When H₂Mg₂O₃ (space group No. 164) is calculated with QSGW, the theoretical bandgap energy is 8.23 eV.
When NiCuAsO (space group P4/nmm) is calculated with r2SCAN, the mass density is 5.783 g/cm3, the mean nearest-neighbour (NN) spacing is 2.124 Å, the unit-cell parameter a is 3.798 Å, the c-axis lattice parameter is 8.489 Å and the mean distance d_avg of the 8 nearest atoms from the Ni site is 2.495 Å.
We ran TM on Ni7Zn (space group Fm-3m) and found that its average DOS within approximately ±0.2 eV of the Fermi level is 1.095 states/eV per atom, its spin polarization near the Fermi level is -65.76 % and its max. atomic spin moment ms is 0.551 μ_B.
When AlLu₂NbO₇ (space group No. 8) is calculated with MACE-MPA-0 (machine-learned potential), the V/N is 14.4 Å³ per atom.
We ran HSE06 on Cs₃In₃P₂ (space group No. 166) (cell parameters taken from Cs₃Ag₃P₂) and found that its theoretical bandgap energy is 0.00 eV.
We ran vdW-DF-cx+U on CaO₆SeTi (space group No. 162) and found that its total magnetic moment per atom is 0.06 μB/atom.
We ran PET-OMat-S (machine-learned potential) on CaLa₅S₈ (space group No. 82) and found that its polycrystalline shear modulus in the Voigt-Reuss-Hill approximation is 31.65 GPa, its E_VRH is 82.06 GPa, its C11 is 124.4 GPa, its C12 is 35.23 GPa, its C13 is 41.53 GPa and its C33 is 119.0 GPa.
We ran r2SCAN on AlCuPtRu (space group No. 216) (remark: doubtful) and found that its lowest optical phonon frequency at Γ (imaginary shown as negative) is 129.1 cm-1.